Computed values

isotropic Eliashberg theory in r2SCAN predicts that Sc3CoC4 (space group Immm) (spin-orbit: if heavy) has a Tc (iso. Eliashberg, r2SCAN, incl. any SOC correction) of 0.5 K.